## InK$_3$H$_2$F$_4$ [C2/m]
B3PW91 results
calculated smallest direct gap: 6.951 eV

## MgSnSSe, two-dimensional (2D) nanosheet, biaxial in-plane strain ε = +1.5%
WC results
calculated smallest direct gap: 1.586 eV

## Rb2SrSn2S4 [C2/m], +2% biaxial strain in the (001) plane
HSEsol results
calculated smallest direct gap: 1.460 eV

## C$_6$H$_{16}$O$_{14}$ [P$\bar{1}$], ε$_{biax}$ = -1.5% in the (001) plane, all other strains zero
r²SCAN+D3(BJ) results
calculated smallest direct gap: 5.974 eV